First-principles data

Within HSE, the C interstitial in AlN (spin state with total moment 1 μB for defect charge -1 and 0 μB for defect charge -2, metastable form of the defect at charge -1) (remark: such values missed their lab check) is found to have a full width at half maximum of the emission band at 0 K for hole capture at charge -2 of 0.61 eV.

Within rev-vdW-DF2, Al(iPr-amd)Cl adsorbed on Al/Co-terminated CoAl(110) (iPr-amd: N,N'-diisopropylacetamidinate) (remark: this method missed its lab check; the program warned about an electronic state) is found to have a ΔE_form, energy zero set by solid Al and CH₄, NH₃, HCl and H₂ gases of 2.26 eV.

cyclo[C(CH₃)(SiCl)CHCHCHCH]* → cyclo[C(CH₃)(Si)CHCHCHCH]* + Cl* on Si-terminated PtSi(011) (b < a < c) was studied in r²SCAN+rVV10//rev-vdW-DF2 (remark: not checked against measurements; the surface itself rearranges), where its reaction energy E_rxn, non-interacting separate adsorbates equals -0.35 eV.

solid Co(C6H12N3S2)3 (C6H12N3S2 has SMILES CN(C)C(=S)N=C([S-])N(C)C) (molecular crystal, space group Pca21, 4 formula units per primitive cell) was studied in r²SCAN-D4//rev-vdW-DF2 (remark: the same calculation in rev-vdW-DF2 missed its lab check on differences between like compounds; melting and decomposition are ignored; this method overstates metal-organics' vapor pressures, on average over tenfold; a very soft mode may overstate the entropy and pressure), where its log10 VP (Pa, 25 °C) equals -15.6, its log10 VP (Pa, 300 °C) equals 2.1, its log10 VP (Pa, 350 °C) equals 3.6, its log10 VP (Pa, 400 °C) equals 4.8 and its T_sub at a vapor pressure of 1 Torr equals 575 K.

Within r²SCAN+rVV10 on r²SCAN geometries, cleavage fracture on a (111) plane decorated with Ga_Si substitutional defects in Si [Fd3̄m] (Ga areal density 1.95 nm⁻², i.e. 1 per 4 in-plane primitive cells, uncharged cell, interlayer spacing 2.36 Å at the cut) (remark: not checked against measurements) is found to have a rigid ΔW_sep per Ga atom (doped minus pure crystal) of -0.54 eV, an ideal cleavage strength (rigid separation, estimated at the opening where the r2SCAN stress peaks) of 21.7 GPa and a peak traction change Δσ_max/σ_max,0 relative to the pure crystal (estimated at the r²SCAN peak opening) of -4.8 %.

A Ti substitutional on Nb in Al₃Nb [I4/mmm] (TiAl3 prototype, Pearson symbol tI8) was studied in PBEsol + defect scattering theory (remark: not checked against measurements; only the initial slope, as a whole at.% may add far less; may not be converged with the cell's size), where its Tr(Δρ0)/(3c) (c → 0) equals 71.7 μΩ cm per at.%.

a near-interface N dangling bond with mixed back bonds (two Si, one Ga) for Si₃N₄ on polar-oriented Al₀.₂₅Ga₀.₇₅N (1.4 Å into the amorphous Si3N4 from interface 1, the metal face, (0001), of Al0.25Ga0.75N against Si3N4, total charge 0, reaction: N• + H2 → N-H + H) was studied in HSE06 + transition-state theory with a kT/h prefactor (remark: one path at one site in one model; the dangling bond's spin starts on another atom; an end point may not be fully relaxed; not checked against measurements), where its log10(kf/s⁻¹) with zero-point energy correction at 125 °C equals 6.2, its log10(kf/s⁻¹) with zero-point energy correction at 400 °C equals 9.2, its log10 of the ZPE-corrected reverse rate constant in s⁻¹ at 125 °C equals 6.0 and its log10 of the ZPE-corrected reverse rate constant in s⁻¹ at 400 °C equals 9.1.

the gas-phase dissociative ionization e⁻ + Si(nBu)Cl2 → SiCl2⁺ + nBu + 2 e⁻ was studied in ωB97M-V//ωB97X-D3(BJ) (remark: not checked against measurements), where its reaction threshold energy from thermochemistry at 0 K equals 11.42 eV.